[DFT (r2SCAN)] a-InGaO (In:Ga = 2:1), Ga atom (bonded to 4 O at 1.81 to 1.89 Å), pristine, quenched model 8 (remark: such values missed their lab check; a learned potential made the glass): nuclear quadrupole coupling constant C_Q of ⁷¹Ga = 21.5 MHz, quadrupolar asymmetry = 0.59
[HSE06 on r2SCAN geometries] amorphous-phase Ga2O3, Ga atom (bonded to 5 O; 3.22 Å from the defect) at interstitial H (charge -1; as H on metal; nearest metals Ga at 1.5 Å, Ga at 2.2 Å, Ga at 2.7 Å, Ga at 2.8 Å and Ga at 2.9 Å) (remark: such values missed their lab check; a learned potential made the glass; usually not the lowest form at this charge): nuclear quadrupole coupling constant C_Q of ⁷¹Ga = -13.8 MHz
[hybrid DFT (HSE06)] ZrSiO4 (zirconium(IV) silicate) (space group No. 141), missing Si atom (v_Si), total magnetic moment 0 μB for q = -2 and 1 μB for q = -3, metastable configuration at q = -2 (remark: one charge is never the lowest (negative U)): mass-weighted displacement ΔQ between charge states -2 and -3 = 6.44 amu^½ Å, ΔR_max between charge states -2 and -3 = 1.20 angstrom
[RPBE//rev-vdW-DF2] the reaction Co(acac)2* → Co(CH3C(O)CHC(CH2)O)(acac)* + H* on Co/Si-terminated CoSi(100) precovered with 1.9 acac per nm², 1.56 nm² cell, acac: acetylacetonate (remark: it binds differently on the clean surface): coverage-induced shift of the transition-state energy from its clean-surface value, both relative to the gas phase = 2.25 eV
[r2SCAN + transition-state theory with a kT/h prefactor] an O vacancy near the interface of SiO2 on the polar faces of Al0.25Ga0.75N, 3.0 Å into the amorphous SiO2 from interface 1, the metal face, (0001), of Al0.25Ga0.75N against SiO2, total charge 0, reaction: Si-Si + a free H atom → Si• + H-Si, or a bridge of H (remark: one path at one site in one model; not checked against measurements): order of magnitude, log10(k/s⁻¹), of the forward rate with zero-point vibrational energy correction at 125 °C = 10.7, order of magnitude, log10(k/s⁻¹), of the forward rate with zero-point vibrational energy correction at 400 °C = 11.8, log10 k_r (s⁻¹, ZPE-corrected, T = 125 °C) = 4.6, log10 k_r (s⁻¹, ZPE-corrected, T = 400 °C) = 8.2
[PBEsol on r2SCAN geometries] excess Ni atom in non-crystalline As2Se3, charge state q = +1, arithmetic mean over cells (remark: the same calculation in r2SCAN missed its lab check; a learned potential made the glass; the guest binds to a flaw of the glass in some cells; a lower path may be missing): migration barrier over 10 Å from the lowest-energy site = 1.10 eV
[ωB97M-V/SMD//B3LYP-D4] breaking of the silicon-silicon bond in SiH2(SiH3)-SiH3 (a molecular model of silicon) by the HF2⁻ ion in water, explicit solvation by 2 further H2O, 1 mol dm⁻³ etchant, by an associative mechanism (remark: this method missed its lab check): ΔE_elec of the product complex vs. separated reactants = -113.5 kJ mol⁻¹
[DFT (r2SCAN)] a-GaZnO (Ga:Zn = 1:1), Zn atom (bonded to 5 O; to 4 O without the defect; 3.97 Å from the defect) at interstitial H (charge -1; as a hydroxyl; nearest metals Zn at 2.2 Å, Zn at 2.4 Å, Ga at 2.5 Å, Ga at 3.0 Å and Ga at 3.0 Å) (remark: not checked against measurements; a learned potential made the glass; metals trap two of the electrons; includes a lasting rearrangement of the glass; without the cell's charged background, about 0.2 eV higher per unit of positive charge; with the core hole its sign may differ): initial-state Zn 1s core-level binding energy shift relative to the Zn average in the defect-free film = -0.12 eV, initial-state Zn 1s core-level binding energy shift relative to the same atom in the defect-free structure = -0.19 eV
[PBEsol ΔSCF on HSE06 geometries] SiO2 on Si3N4, Si atom (bonded to 3 N at 1.80 to 2.12 Å; 3.4 Å from the defect's centre; 6.3 Å into the amorphous Si3N4 from the other interface) at an N vacancy (charge -2; spin moment 1 μB; 4.6 Å into the amorphous Si3N4 from the interface) in a stack (remark: atoms' shifts narrowly missed their lab check; one small model of the interface; atoms move off their sites; the frozen core made Si's shifts 12% too large in test molecules): initial-state contribution to the Si 2p core-level shift relative to the mean line position inside defect-free amorphous Si3N4 = -2.13 eV, final-state shift ΔE_FS(Si 2p) vs. the mean line inside a-Si3N4 without the defect = -0.21 eV
[r2SCAN-D4//ωB97X-D3(BJ)] reaction of IrH(PF3)4 with HCl to form IrCl(PF3)4 and H2 in the gas phase (remark: the same calculation in ωB97M-V missed its lab check on transition metals' reaction enthalpies): Δ_rH(298 K) = 15.2 kJ mol⁻¹
[DFT (r2SCAN)] cubic gallium monoarsenide, vacancy–Zn defect pair (v_As–Zn_Ga), charge 0, atom: Ga with 3 As at 2.50 to 2.62 Å and 1 Ga at 2.98 Å, 2.0 Å from the defect (remark: the vacancy's electrons may be shared out unevenly): ground-state q_Bader(Ga) = 0.44 e, shift in the QTAIM atomic charge of Ga from its value in the defect-free crystal = -0.23 e
[PBEsol on HSE06 geometries] HfO2 (hafnium(IV) oxide) (space group No. 29), Ti–F defect pair (Ti_Hf–F_O), charge +2, spin 1/2, on the O site with 3 Hf at a mean 2.10 Å, about C1 symmetry, nucleus: Hf with 7 O at 2.02 to 2.33 Å, 2.33 Å from the atom with the most spin (remark: hardly checked against measurements for such a metal; the electron may be partly the host's own; the isotropic part lacks core polarization): isotropic component of the ¹⁷⁷Hf hyperfine tensor = -6.03 MHz, ¹⁷⁷Hf anisotropic hyperfine parameter b (A∥ = a + 2b) = 0.50 MHz